Relaxed structures from a DFT study of these cases:
- C on N's site with added H near the interface of pseudomorphic Al0.25Ga0.75N on GaN(0001)
- C on N's site near the interface of pseudomorphic Al0.25Ga0.75N on GaN(0001)

They can include metastable forms and reference structures, such as a clean host or a free molecule. Learned potentials proposed many of the starting structures, and made any amorphous part.

A periodic cell (Al20CGa140N159, net moment 1 μB), relaxed in HSE06:
320
Lattice="12.7344 0 0 0 11.0283 0 0 0 25.7721" pbc="T T T"
N 0 1.841 0.711
N 3.183 1.839 0.666
N 6.366 1.841 0.711
N 9.55 1.838 0.668
N 1.589 4.594 0.711
N 4.776 4.594 0.711
N 7.956 4.594 0.712
N 11.144 4.594 0.712
N -0.001 7.353 0.667
N 3.183 7.355 0.712
N 6.366 7.352 0.668
N 9.55 7.355 0.712
N 1.593 10.109 0.711
N 4.772 10.109 0.711
N 7.96 10.108 0.713
N 11.14 10.108 0.712
Ga 1.596 0.922 1.334
Ga 4.769 0.922 1.334
Ga 7.962 0.922 1.334
Ga 11.137 0.922 1.334
Ga -0.001 3.676 1.347
Ga 3.183 3.671 1.334
Ga 6.366 3.676 1.347
Ga 9.55 3.671 1.335
Ga 1.586 6.436 1.334
Ga 4.779 6.436 1.334
Ga 7.953 6.436 1.335
Ga 11.147 6.436 1.334
Ga -0.001 9.185 1.334
Ga 3.183 9.191 1.347
Ga 6.366 9.185 1.334
Ga 9.55 9.191 1.348
N 1.593 0.921 3.292
N 4.772 0.921 3.292
N 7.959 0.921 3.292
N 11.139 0.921 3.292
N -0.001 3.677 3.3
N 3.182 3.674 3.292
N 6.365 3.677 3.3
N 9.549 3.675 3.292
N 1.589 6.435 3.292
N 4.776 6.435 3.292
N 7.956 6.435 3.292
N 11.143 6.435 3.292
N -0.001 9.189 3.292
N 3.182 9.191 3.3
N 6.365 9.189 3.292
N 9.549 9.191 3.3
Ga -0.001 1.838 3.928
Ga 3.182 1.839 3.932
Ga 6.366 1.838 3.928
Ga 9.549 1.839 3.931
Ga 1.591 4.596 3.928
Ga 4.773 4.596 3.928
Ga 7.958 4.596 3.928
Ga 11.14 4.596 3.928
Ga -0.001 7.353 3.931
Ga 3.182 7.352 3.928
Ga 6.366 7.353 3.931
Ga 9.549 7.352 3.928
Ga 1.59 10.111 3.928
Ga 4.775 10.111 3.928
Ga 7.957 10.111 3.928
Ga 11.142 10.11 3.928
N 3.182 1.839 5.888
N 6.365 1.839 5.886
N 9.549 1.839 5.887
N 12.733 1.839 5.886
N 1.591 4.596 5.886
N 4.773 4.596 5.886
N 7.957 4.596 5.885
N 11.141 4.596 5.885
N 3.182 7.353 5.885
N 6.365 7.353 5.887
N 9.549 7.353 5.885
N 12.733 7.353 5.887
N 1.59 10.111 5.886
N 4.774 10.111 5.886
N 7.957 10.11 5.885
N 11.141 10.11 5.885
Ga 1.59 0.92 6.522
Ga 4.774 0.92 6.522
Ga 7.957 0.92 6.521
Ga 11.141 0.92 6.52
Ga 3.182 3.678 6.522
Ga 6.366 3.677 6.521
Ga 9.549 3.677 6.521
Ga 12.732 3.677 6.52
Ga 1.59 6.434 6.521
Ga 4.773 6.434 6.521
Ga 7.958 6.434 6.521
Ga 11.14 6.434 6.521
Ga 3.182 9.191 6.521
Ga 6.365 9.192 6.521
Ga 9.549 9.191 6.52
Ga 12.732 9.191 6.52
N 1.59 0.92 8.48
N 4.773 0.92 8.48
N 7.956 0.92 8.477
N 11.14 0.92 8.476
N 3.181 3.678 8.48
N 6.365 3.677 8.48
N 9.549 3.678 8.477
N 12.732 3.678 8.479
N 1.59 6.435 8.477
N 4.773 6.435 8.477
N 7.957 6.434 8.477
N 11.14 6.434 8.476
N 3.182 9.191 8.479
N 6.365 9.192 8.477
N 9.548 9.191 8.478
N 12.732 9.191 8.476
Ga 3.181 1.839 9.112
Ga 6.366 1.838 9.113
Ga 9.548 1.839 9.111
Ga 12.73 1.839 9.112
Ga 1.589 4.598 9.113
Ga 4.774 4.598 9.113
Ga 7.958 4.597 9.114
Ga 11.139 4.597 9.114
Ga 3.182 7.352 9.114
Ga 6.366 7.353 9.111
Ga 9.549 7.352 9.114
Ga 12.732 7.353 9.111
Ga 1.588 10.11 9.113
Ga 4.775 10.11 9.113
Ga 7.956 10.111 9.113
Ga 11.141 10.111 9.113
N 3.181 1.84 11.074
N 6.365 1.837 11.072
N 9.548 1.84 11.064
N 12.73 1.837 11.07
N 1.59 4.6 11.071
N 4.772 4.6 11.071
N 7.959 4.597 11.071
N 11.138 4.597 11.071
N 3.182 7.352 11.071
N 6.366 7.354 11.065
N 9.549 7.35 11.07
N 12.731 7.353 11.064
N 1.587 10.11 11.071
N 4.776 10.111 11.072
N 7.955 10.112 11.07
N 11.142 10.112 11.069
Ga 1.584 0.918 11.699
Ga 4.776 0.919 11.703
Ga 7.96 0.92 11.71
Ga 11.135 0.92 11.709
Ga 3.181 3.684 11.7
Ga 6.366 3.678 11.701
Ga 9.548 3.675 11.71
Ga 12.731 3.678 11.7
Ga 1.587 6.439 11.71
Ga 4.776 6.439 11.71
Ga 7.955 6.435 11.71
Ga 11.141 6.435 11.709
Ga 3.181 9.192 11.7
Ga 6.367 9.189 11.71
Ga 9.548 9.19 11.698
Ga 12.729 9.188 11.709
N 6.364 3.677 13.648
N 12.732 3.677 13.647
N 3.182 9.194 13.648
N 9.548 9.189 13.645
N 1.611 0.935 13.67
N 4.744 0.938 13.676
N 7.987 0.936 13.668
N 11.107 0.935 13.666
N 9.548 3.641 13.669
N 3.18 3.653 13.67
N 7.928 6.45 13.669
N 11.169 6.45 13.669
N 1.559 6.457 13.668
N 4.804 6.457 13.668
N 6.367 9.158 13.668
N 12.729 9.156 13.667
Al 3.174 1.845 14.196
Ga 6.373 1.843 14.297
Al 9.548 1.838 14.274
Ga 12.721 1.843 14.294
Ga 1.58 4.605 14.294
Ga 4.783 4.604 14.294
Ga 7.957 4.595 14.29
Ga 11.14 4.595 14.29
Ga 3.182 7.357 14.291
Al 6.369 7.354 14.274
Ga 9.549 7.354 14.289
Al 12.729 7.354 14.274
Ga 1.587 10.1 14.293
Ga 4.774 10.102 14.297
Ga 7.96 10.109 14.29
Ga 11.136 10.108 14.289
N 9.55 1.838 16.166
N 6.4 1.872 16.246
N 12.7 1.871 16.243
N 1.544 4.611 16.244
N 4.824 4.612 16.244
N 7.931 4.576 16.245
N 11.169 4.576 16.244
N 3.183 7.392 16.245
N 6.379 7.353 16.167
N 9.55 7.385 16.245
N 12.721 7.352 16.167
N 1.6 10.062 16.243
N 4.765 10.064 16.247
N 7.995 10.091 16.245
N 11.105 10.09 16.244
C 3.187 1.837 16.279
Ga 1.555 0.896 16.834
Ga 4.809 0.9 16.847
Al -0.001 3.676 16.843
Ga 3.185 3.722 16.833
Al 6.367 3.676 16.844
Ga 9.55 3.665 16.848
Ga 7.954 6.433 16.849
Ga 11.146 6.432 16.849
Ga 1.576 6.455 16.849
Ga 4.79 6.456 16.85
Al 3.183 9.195 16.845
Al 9.55 9.186 16.846
Ga 7.979 0.921 16.852
Ga 11.121 0.921 16.851
Ga 6.38 9.173 16.852
Ga 12.719 9.172 16.851
N -0.001 3.676 18.736
N 6.368 3.676 18.738
N 3.184 9.192 18.738
N 9.551 9.188 18.739
N 1.614 0.932 18.809
N 4.758 0.929 18.819
N 7.996 0.936 18.81
N 11.107 0.936 18.808
N 9.551 3.636 18.807
N 3.184 3.652 18.808
N 7.928 6.45 18.807
N 1.557 6.458 18.808
N 4.81 6.458 18.808
N 11.174 6.45 18.807
N 6.373 9.149 18.81
N 12.729 9.15 18.808
Al 3.185 1.838 19.385
Ga 6.374 1.846 19.413
Al 9.551 1.837 19.413
Ga 12.73 1.847 19.409
Ga 1.581 4.596 19.408
Ga 4.786 4.596 19.409
Ga 7.953 4.59 19.41
Ga 11.148 4.59 19.41
Ga 3.183 7.362 19.41
Al 6.37 7.352 19.413
Ga 9.551 7.358 19.411
Al 12.731 7.352 19.412
Ga 1.596 10.1 19.41
Ga 4.772 10.099 19.413
Ga 7.968 10.104 19.413
Ga 11.134 10.105 19.413
N 3.184 1.838 21.286
N 9.551 1.838 21.302
N -0.001 7.352 21.302
N 6.368 7.352 21.302
N -0.001 1.876 21.368
N 6.37 1.876 21.371
N 1.558 4.577 21.367
N 4.809 4.577 21.368
N 7.927 4.576 21.369
N 11.174 4.576 21.369
N 3.183 7.389 21.369
N 9.551 7.389 21.37
N 1.623 10.089 21.369
N 4.744 10.088 21.371
N 7.992 10.091 21.372
N 11.109 10.09 21.371
Ga 1.601 0.925 21.965
Ga 4.766 0.924 21.965
Ga 7.967 0.923 21.974
Ga 11.135 0.923 21.973
Al -0.001 3.676 21.972
Ga 3.183 3.666 21.965
Al 6.367 3.677 21.973
Ga 9.551 3.667 21.973
Ga 1.584 6.438 21.971
Ga 4.782 6.438 21.972
Ga 7.952 6.437 21.973
Ga 11.149 6.437 21.973
Ga -0.001 9.182 21.972
Al 3.183 9.19 21.973
Ga 6.368 9.181 21.974
Al 9.55 9.19 21.975
N 1.626 0.94 23.925
N 4.74 0.939 23.925
N 7.993 0.939 23.93
N 11.108 0.939 23.93
N 3.183 3.636 23.924
N 9.55 3.637 23.93
N -0.001 3.676 23.866
N 6.367 3.677 23.867
N 1.557 6.453 23.929
N 4.809 6.453 23.929
N 7.924 6.453 23.93
N 11.176 6.453 23.93
N -0.001 9.151 23.93
N 3.183 9.19 23.867
N 6.367 9.151 23.93
N 9.55 9.19 23.868
Ga 0.001 1.843 24.529
Al 3.183 1.838 24.537
Ga 6.366 1.843 24.529
Al 9.55 1.838 24.54
Ga 1.588 4.592 24.528
Ga 4.778 4.592 24.529
Ga 7.954 4.593 24.531
Ga 11.147 4.593 24.53
Al 0 7.352 24.54
Ga 3.183 7.357 24.53
Al 6.367 7.352 24.54
Ga 9.55 7.357 24.531
Ga 1.596 10.108 24.529
Ga 4.77 10.108 24.529
Ga 7.963 10.107 24.531
Ga 11.138 10.107 24.531

A periodic cell (Al20CGa140N159, charge -1), relaxed in HSE06:
320
Lattice="12.7344 0 0 0 11.0283 0 0 0 25.7721" pbc="T T T"
N 3.182 1.839 0.664
N 6.366 1.841 0.711
N 9.55 1.839 0.669
N 12.733 1.841 0.711
N 1.589 4.594 0.711
N 4.776 4.594 0.71
N 7.956 4.595 0.713
N 11.143 4.595 0.713
N 3.182 7.355 0.713
N 6.366 7.352 0.668
N 9.55 7.355 0.713
N 12.733 7.352 0.668
N 1.592 10.109 0.711
N 4.772 10.109 0.711
N 7.96 10.108 0.713
N 11.139 10.108 0.713
Ga 1.596 0.923 1.331
Ga 4.769 0.923 1.331
Ga 7.962 0.922 1.333
Ga 11.137 0.922 1.333
Ga -0.001 3.676 1.345
Ga 3.182 3.671 1.33
Ga 6.365 3.676 1.345
Ga 9.549 3.671 1.334
Ga 1.586 6.436 1.332
Ga 4.779 6.436 1.332
Ga 7.953 6.436 1.334
Ga 11.146 6.436 1.334
Ga -0.001 9.185 1.332
Ga 3.182 9.191 1.344
Ga 6.365 9.185 1.332
Ga 9.549 9.191 1.347
N 1.592 0.921 3.289
N 4.772 0.921 3.289
N 7.96 0.92 3.291
N 11.139 0.92 3.291
N 3.182 3.675 3.289
N 6.366 3.677 3.298
N 9.549 3.674 3.292
N 12.733 3.677 3.298
N 1.588 6.435 3.29
N 4.776 6.435 3.29
N 7.956 6.435 3.292
N 11.143 6.435 3.292
N 3.182 9.191 3.297
N 6.366 9.188 3.29
N 9.549 9.19 3.3
N 12.733 9.188 3.29
Ga -0.001 1.837 3.927
Ga 3.182 1.839 3.929
Ga 6.366 1.837 3.927
Ga 9.55 1.839 3.931
Ga 1.591 4.596 3.927
Ga 4.773 4.596 3.927
Ga 7.959 4.596 3.928
Ga 11.14 4.596 3.928
Ga 3.182 7.352 3.926
Ga 6.366 7.353 3.931
Ga 9.55 7.352 3.93
Ga 12.733 7.353 3.931
Ga 1.59 10.11 3.926
Ga 4.775 10.11 3.926
Ga 7.957 10.11 3.928
Ga 11.142 10.11 3.928
N 3.182 1.839 5.883
N 6.367 1.838 5.882
N 9.55 1.839 5.885
N 12.732 1.838 5.882
N 1.591 4.596 5.881
N 4.774 4.596 5.881
N 7.959 4.596 5.883
N 11.14 4.596 5.883
N 3.182 7.352 5.881
N 6.367 7.352 5.885
N 9.55 7.352 5.885
N 12.733 7.352 5.885
N 1.59 10.109 5.881
N 4.775 10.109 5.881
N 7.958 10.11 5.883
N 11.141 10.11 5.883
Ga 1.59 0.919 6.52
Ga 4.775 0.919 6.52
Ga 7.958 0.919 6.522
Ga 11.141 0.919 6.522
Ga 3.182 3.678 6.52
Ga 6.366 3.677 6.521
Ga 9.549 3.677 6.524
Ga 12.733 3.677 6.521
Ga 1.591 6.434 6.522
Ga 4.774 6.434 6.522
Ga 7.958 6.433 6.524
Ga 11.141 6.433 6.524
Ga 3.182 9.19 6.52
Ga 6.366 9.191 6.522
Ga 9.549 9.191 6.524
Ga 12.732 9.191 6.522
N 1.589 0.919 8.471
N 4.775 0.919 8.47
N 7.959 0.919 8.474
N 11.14 0.919 8.474
N 3.182 3.679 8.471
N 6.367 3.678 8.473
N 9.549 3.677 8.477
N 12.732 3.678 8.473
N 1.59 6.435 8.473
N 4.774 6.435 8.473
N 7.958 6.433 8.477
N 11.141 6.433 8.477
N 3.182 9.189 8.473
N 6.367 9.19 8.473
N 9.549 9.19 8.479
N 12.731 9.19 8.473
Ga 3.182 1.839 9.109
Ga 6.367 1.838 9.114
Ga 9.55 1.838 9.117
Ga 12.732 1.838 9.114
Ga 1.59 4.598 9.114
Ga 4.774 4.598 9.114
Ga 7.958 4.596 9.12
Ga 11.141 4.596 9.12
Ga -0.001 7.353 9.117
Ga 3.182 7.352 9.119
Ga 6.366 7.353 9.117
Ga 9.55 7.351 9.12
Ga 1.59 10.109 9.113
Ga 4.775 10.109 9.113
Ga 7.956 10.111 9.119
Ga 11.143 10.111 9.119
N 3.183 1.839 11.052
N 6.37 1.838 11.061
N 9.55 1.838 11.066
N 12.729 1.838 11.061
N 1.589 4.6 11.062
N 4.776 4.6 11.062
N 7.96 4.596 11.073
N 11.139 4.596 11.073
N 9.55 7.35 11.073
N 3.182 7.35 11.071
N 6.367 7.353 11.066
N 12.732 7.353 11.066
N 1.588 10.106 11.061
N 4.777 10.106 11.061
N 7.955 10.111 11.071
N 11.144 10.111 11.071
Ga 1.589 0.919 11.702
Ga 4.775 0.919 11.702
Ga 7.958 0.922 11.717
Ga 11.141 0.922 11.717
Ga 0.002 3.675 11.706
Ga 3.182 3.679 11.703
Ga 6.363 3.675 11.706
Ga 9.549 3.673 11.717
Ga 1.589 6.434 11.718
Ga 4.775 6.434 11.718
Ga 7.955 6.434 11.717
Ga 11.144 6.434 11.717
Ga 0.001 9.189 11.717
Ga 3.182 9.193 11.706
Ga 6.364 9.189 11.717
Ga 9.549 9.191 11.705
N 1.608 0.93 13.638
N 4.757 0.93 13.638
N 0.001 3.676 13.649
N 3.182 3.658 13.638
N 6.363 3.676 13.649
N 3.182 9.195 13.648
N 9.549 9.189 13.649
N 7.988 0.937 13.671
N 11.11 0.936 13.671
N 9.549 3.641 13.674
N 7.928 6.449 13.674
N 11.171 6.449 13.674
N 1.56 6.454 13.672
N 4.804 6.454 13.672
N 6.367 9.155 13.671
N 12.732 9.155 13.671
Ga 0.009 1.836 14.302
Al 3.183 1.84 14.27
Ga 6.356 1.836 14.302
Al 9.55 1.836 14.281
Ga 1.598 4.591 14.302
Ga 4.766 4.591 14.302
Ga 7.952 4.59 14.296
Ga 11.147 4.59 14.296
Al 0 7.354 14.281
Ga 3.182 7.36 14.296
Al 6.365 7.354 14.281
Ga 9.55 7.353 14.294
Ga 1.593 10.12 14.302
Ga 4.772 10.12 14.302
Ga 7.958 10.11 14.294
Ga 11.141 10.11 14.294
C 3.183 1.84 16.19
N 9.55 1.836 16.173
N 6.377 7.353 16.174
N 9.55 7.384 16.25
N 12.722 7.354 16.174
N 7.994 10.09 16.249
N 11.105 10.09 16.249
N 6.395 1.87 16.252
N 12.704 1.87 16.252
N 1.548 4.608 16.252
N 4.817 4.608 16.252
N 7.93 4.575 16.251
N 11.169 4.576 16.251
N 3.182 7.395 16.251
N 1.601 10.07 16.252
N 4.763 10.07 16.252
Ga 3.182 3.648 16.85
Al 0.007 3.672 16.844
Al 6.357 3.672 16.844
Ga 9.549 3.663 16.849
Al 3.182 9.203 16.844
Al 9.549 9.188 16.848
Ga 1.618 0.936 16.85
Ga 4.747 0.936 16.85
Ga 7.967 0.923 16.852
Ga 11.132 0.923 16.852
Ga 1.581 6.446 16.851
Ga 4.784 6.446 16.851
Ga 7.95 6.433 16.851
Ga 11.149 6.433 16.851
Ga 6.37 9.181 16.852
Ga 12.729 9.181 16.852
N 6.366 3.677 18.744
N 12.733 3.677 18.744
N 3.182 9.194 18.744
N 9.549 9.188 18.744
N 1.602 0.927 18.841
N 4.762 0.927 18.841
N 7.995 0.936 18.815
N 11.104 0.936 18.815
N 9.549 3.637 18.812
N 3.182 3.664 18.841
N 7.927 6.45 18.812
N 11.172 6.45 18.812
N 1.555 6.46 18.814
N 4.809 6.46 18.814
N 6.372 9.15 18.815
N 12.726 9.15 18.815
Al 3.182 1.84 19.379
Ga 6.367 1.843 19.413
Al 9.55 1.837 19.412
Ga 12.732 1.843 19.413
Ga 1.586 4.596 19.411
Ga 4.779 4.597 19.411
Ga 7.949 4.588 19.409
Ga 11.15 4.588 19.409
Ga 3.182 7.365 19.408
Al 6.368 7.353 19.412
Ga 9.55 7.358 19.41
Al 12.731 7.353 19.412
Ga 1.593 10.107 19.412
Ga 4.771 10.107 19.412
Ga 7.965 10.106 19.411
Ga 11.134 10.106 19.411
N 3.182 1.839 21.294
N 9.55 1.839 21.306
N 6.368 7.352 21.306
N 12.731 7.352 21.306
N 6.371 1.878 21.38
N 12.728 1.878 21.38
N 1.553 4.58 21.379
N 4.811 4.58 21.379
N 7.927 4.577 21.373
N 11.172 4.577 21.373
N 3.182 7.389 21.374
N 9.55 7.39 21.374
N 1.622 10.086 21.38
N 4.743 10.085 21.38
N 7.991 10.091 21.375
N 11.108 10.091 21.375
Ga 1.6 0.925 21.959
Ga 4.764 0.925 21.959
Ga 7.965 0.924 21.972
Ga 11.134 0.924 21.972
Ga 3.182 3.666 21.959
Al 6.367 3.677 21.974
Ga 9.549 3.668 21.97
Al 12.732 3.677 21.974
Ga 1.583 6.438 21.97
Ga 4.782 6.438 21.971
Ga 7.951 6.437 21.971
Ga 11.148 6.437 21.971
Al 3.182 9.189 21.974
Ga 6.366 9.182 21.971
Al 9.549 9.191 21.973
Ga 12.733 9.182 21.971
N 1.625 0.94 23.927
N 4.74 0.939 23.927
N 7.993 0.939 23.934
N 11.106 0.938 23.934
N 3.182 3.637 23.927
N 9.549 3.637 23.932
N 6.367 3.677 23.871
N 12.731 3.677 23.871
N 1.556 6.455 23.933
N 4.809 6.455 23.933
N 7.924 6.453 23.932
N 11.175 6.453 23.932
N 3.182 9.19 23.871
N 6.367 9.151 23.933
N 9.549 9.19 23.87
N 12.732 9.151 23.933
Ga 0 1.843 24.526
Al 3.182 1.839 24.532
Ga 6.365 1.843 24.526
Al 9.55 1.838 24.539
Ga 1.587 4.593 24.525
Ga 4.777 4.593 24.525
Ga 7.954 4.593 24.529
Ga 11.145 4.593 24.529
Ga 3.182 7.358 24.529
Al 6.366 7.353 24.539
Ga 9.55 7.357 24.529
Al 12.733 7.353 24.539
Ga 1.595 10.109 24.525
Ga 4.77 10.109 24.525
Ga 7.962 10.107 24.529
Ga 11.137 10.107 24.529

A periodic cell (Al20CGa140N159, charge +1, net moment 2 μB), relaxed in HSE06:
320
Lattice="12.7344 0 0 0 11.0283 0 0 0 25.7721" pbc="T T T"
N 3.182 1.839 0.67
N 6.365 1.841 0.714
N 9.549 1.838 0.67
N 12.733 1.84 0.714
N 1.589 4.594 0.714
N 4.775 4.594 0.714
N 7.955 4.594 0.714
N 11.143 4.594 0.714
N 3.182 7.355 0.715
N 6.365 7.353 0.67
N 9.549 7.355 0.714
N 12.733 7.352 0.67
N 1.592 10.109 0.714
N 4.772 10.109 0.715
N 7.959 10.109 0.714
N 11.139 10.108 0.714
Ga 1.595 0.922 1.339
Ga 4.768 0.923 1.339
Ga 7.962 0.922 1.339
Ga 11.136 0.922 1.338
Ga 3.182 3.671 1.339
Ga 9.549 3.671 1.338
Ga 1.585 6.436 1.339
Ga 4.779 6.436 1.339
Ga 7.952 6.437 1.338
Ga 11.146 6.436 1.338
Ga 6.365 9.185 1.339
Ga 12.732 9.185 1.338
Ga 6.365 3.677 1.352
Ga 12.733 3.676 1.351
Ga 3.182 9.191 1.352
Ga 9.549 9.191 1.351
N 1.592 0.921 3.296
N 4.771 0.921 3.296
N 7.959 0.921 3.295
N 11.139 0.921 3.295
N 3.182 3.675 3.296
N 6.365 3.677 3.303
N 9.549 3.675 3.294
N 12.733 3.677 3.303
N 1.588 6.435 3.295
N 4.775 6.435 3.295
N 7.955 6.435 3.295
N 11.143 6.435 3.294
N 3.182 9.191 3.303
N 6.365 9.189 3.295
N 9.549 9.191 3.303
N 12.733 9.189 3.295
Ga 3.182 1.839 3.934
Ga 6.365 1.838 3.93
Ga 9.549 1.839 3.932
Ga 12.733 1.838 3.93
Ga 1.591 4.596 3.93
Ga 4.773 4.596 3.93
Ga 7.958 4.597 3.929
Ga 11.14 4.597 3.929
Ga 3.182 7.352 3.929
Ga 6.366 7.353 3.933
Ga 9.549 7.352 3.929
Ga 12.732 7.353 3.932
Ga 1.589 10.111 3.93
Ga 4.774 10.111 3.93
Ga 7.956 10.111 3.93
Ga 11.142 10.111 3.929
N 3.182 1.84 5.892
N 6.365 1.839 5.889
N 9.549 1.84 5.889
N 12.733 1.839 5.889
N 1.591 4.596 5.889
N 4.773 4.597 5.889
N 7.958 4.597 5.887
N 11.141 4.597 5.887
N 3.182 7.353 5.887
N 6.366 7.354 5.889
N 9.549 7.353 5.887
N 12.732 7.353 5.889
N 1.59 10.111 5.889
N 4.774 10.112 5.889
N 7.957 10.111 5.888
N 11.141 10.111 5.887
Ga 1.589 0.92 6.52
Ga 4.774 0.92 6.521
Ga 7.957 0.92 6.519
Ga 11.14 0.92 6.518
Ga 3.182 3.678 6.52
Ga 6.367 3.678 6.518
Ga 9.549 3.678 6.519
Ga 12.732 3.678 6.518
Ga 1.59 6.435 6.518
Ga 4.774 6.435 6.519
Ga 7.958 6.435 6.519
Ga 11.14 6.434 6.519
Ga 3.182 9.191 6.518
Ga 6.366 9.192 6.519
Ga 9.549 9.191 6.519
Ga 12.732 9.192 6.518
N 1.59 0.921 8.483
N 4.773 0.921 8.484
N 7.957 0.921 8.479
N 11.14 0.92 8.477
N 3.182 3.679 8.483
N 6.367 3.678 8.481
N 9.549 3.678 8.478
N 12.732 3.678 8.48
N 1.59 6.436 8.477
N 4.774 6.437 8.478
N 7.958 6.435 8.478
N 11.14 6.434 8.477
N 3.182 9.192 8.481
N 6.366 9.193 8.479
N 9.549 9.192 8.48
N 12.731 9.192 8.477
Ga 3.181 1.84 9.105
Ga 6.369 1.84 9.106
Ga 9.549 1.84 9.106
Ga 12.729 1.84 9.105
Ga 1.588 4.6 9.105
Ga 4.776 4.6 9.104
Ga 7.961 4.599 9.109
Ga 11.139 4.598 9.109
Ga 3.182 7.352 9.108
Ga 6.367 7.354 9.106
Ga 9.55 7.353 9.109
Ga 12.731 7.353 9.106
Ga 1.587 10.108 9.105
Ga 4.775 10.109 9.106
Ga 7.957 10.112 9.109
Ga 11.141 10.111 9.109
N 3.181 1.842 11.081
N 6.369 1.839 11.072
N 9.549 1.841 11.065
N 12.728 1.838 11.069
N 1.589 4.602 11.069
N 4.777 4.603 11.069
N 7.962 4.599 11.07
N 11.14 4.597 11.07
N 3.182 7.352 11.07
N 6.368 7.356 11.065
N 9.55 7.351 11.07
N 12.732 7.353 11.064
N 1.586 10.108 11.07
N 4.776 10.111 11.073
N 7.956 10.113 11.071
N 11.142 10.112 11.07
Ga 1.578 0.914 11.679
Ga 4.782 0.918 11.68
Ga 7.964 0.921 11.702
Ga 11.135 0.919 11.702
Ga 3.183 3.694 11.676
Ga 6.37 3.682 11.69
Ga 9.551 3.676 11.703
Ga 12.731 3.679 11.692
Ga 1.586 6.441 11.702
Ga 4.779 6.443 11.7
Ga 7.958 6.437 11.703
Ga 11.142 6.435 11.703
Ga 3.18 9.19 11.691
Ga 6.37 9.189 11.702
Ga 9.549 9.19 11.692
Ga 12.727 9.186 11.702
N 0.002 3.675 13.646
N 6.369 3.68 13.645
N 3.181 9.194 13.646
N 9.547 9.19 13.644
N 1.612 0.931 13.665
N 4.749 0.939 13.674
N 7.987 0.939 13.668
N 11.11 0.934 13.667
N 9.552 3.642 13.668
N 3.187 3.662 13.66
N 11.17 6.448 13.667
N 1.561 6.454 13.668
N 4.807 6.46 13.665
N 7.928 6.453 13.668
N 6.365 9.163 13.668
N 12.728 9.153 13.666
Al 3.177 1.851 14.105
Ga 6.378 1.849 14.275
Al 9.551 1.84 14.265
Ga 12.722 1.841 14.283
Ga 1.583 4.603 14.277
Ga 4.792 4.612 14.278
Ga 7.964 4.6 14.282
Ga 11.143 4.595 14.283
Al 12.729 7.349 14.266
Ga 3.183 7.355 14.282
Al 6.371 7.358 14.264
Ga 9.551 7.354 14.282
Ga 1.584 10.093 14.283
Ga 4.771 10.102 14.275
Ga 7.962 10.111 14.281
Ga 11.136 10.106 14.282
N 9.551 1.841 16.163
C 3.123 1.853 16.246
N 6.379 1.883 16.238
N 12.72 1.861 16.241
N 1.571 4.579 16.238
N 4.841 4.621 16.235
N 7.939 4.58 16.24
N 11.182 4.568 16.241
N 12.726 7.334 16.163
N 3.187 7.389 16.241
N 6.377 7.365 16.162
N 9.553 7.384 16.241
N 1.593 10.043 16.239
N 4.739 10.094 16.239
N 7.989 10.097 16.241
N 11.105 10.086 16.241
Al 0.007 3.666 16.847
Al 6.382 3.694 16.847
Ga 9.558 3.669 16.849
Ga 7.959 6.438 16.848
Ga 11.145 6.425 16.849
Ga 1.582 6.45 16.85
Al 3.17 9.184 16.849
Al 9.549 9.184 16.844
Ga 1.527 0.839 16.866
Ga 4.89 0.867 16.896
Ga 7.991 0.921 16.853
Ga 11.121 0.912 16.851
Ga 3.232 3.775 16.86
Ga 4.797 6.469 16.852
Ga 6.386 9.175 16.853
Ga 12.709 9.153 16.852
N 0.002 3.671 18.735
N 6.369 3.68 18.735
N 3.179 9.189 18.736
N 9.545 9.189 18.735
N 1.61 0.923 18.816
N 4.745 0.937 18.81
N 7.988 0.939 18.804
N 11.104 0.934 18.804
N 3.19 3.647 18.805
N 9.551 3.637 18.803
N 11.172 6.447 18.803
N 1.558 6.451 18.802
N 4.809 6.457 18.805
N 7.925 6.453 18.802
N 12.726 9.145 18.806
N 6.363 9.156 18.803
Al 3.171 1.839 19.403
Al 9.55 1.839 19.415
Ga 12.721 1.845 19.42
Ga 6.381 1.861 19.427
Ga 1.576 4.594 19.416
Ga 4.796 4.601 19.424
Ga 7.959 4.596 19.415
Ga 11.148 4.589 19.414
Al 12.728 7.346 19.415
Ga 3.181 7.356 19.417
Al 6.37 7.353 19.416
Ga 9.55 7.359 19.414
Ga 1.589 10.088 19.426
Ga 4.761 10.087 19.426
Ga 7.966 10.105 19.418
Ga 11.13 10.101 19.417
N 3.18 1.838 21.288
N 9.548 1.837 21.3
N 12.733 7.349 21.3
N 6.366 7.354 21.3
N 6.364 1.876 21.37
N 12.731 1.874 21.37
N 1.559 4.575 21.366
N 4.808 4.578 21.37
N 7.926 4.577 21.367
N 11.174 4.575 21.367
N 3.182 7.389 21.369
N 9.549 7.389 21.368
N 1.621 10.087 21.373
N 4.739 10.091 21.37
N 7.989 10.091 21.369
N 11.107 10.089 21.369
Ga 1.597 0.922 21.976
Ga 4.763 0.925 21.978
Ga 7.967 0.922 21.981
Ga 11.131 0.921 21.98
Ga 3.182 3.666 21.977
Al 6.368 3.679 21.982
Ga 9.55 3.667 21.978
Al 12.732 3.675 21.978
Ga 1.582 6.437 21.979
Ga 4.782 6.44 21.98
Ga 7.951 6.438 21.978
Ga 11.148 6.436 21.977
Al 3.18 9.188 21.982
Ga 6.367 9.181 21.981
Al 9.549 9.189 21.979
Ga 12.729 9.178 21.98
N 1.625 0.939 23.928
N 4.738 0.939 23.928
N 7.991 0.939 23.931
N 11.106 0.938 23.931
N 3.182 3.636 23.928
N 9.549 3.636 23.93
N -0.001 3.676 23.867
N 6.365 3.676 23.869
N 1.556 6.452 23.93
N 4.808 6.453 23.931
N 7.923 6.453 23.93
N 11.175 6.452 23.93
N 12.732 9.15 23.931
N 3.182 9.19 23.87
N 6.364 9.151 23.931
N 9.548 9.19 23.868
Al 3.181 1.838 24.545
Ga 6.365 1.843 24.537
Al 9.549 1.839 24.545
Ga 12.733 1.843 24.535
Ga 1.586 4.592 24.536
Ga 4.778 4.593 24.537
Ga 7.954 4.593 24.537
Ga 11.146 4.592 24.536
Ga 3.182 7.357 24.538
Al 6.366 7.352 24.546
Ga 9.549 7.357 24.536
Al 12.732 7.351 24.545
Ga 1.594 10.107 24.536
Ga 4.769 10.107 24.537
Ga 7.962 10.107 24.537
Ga 11.135 10.106 24.537
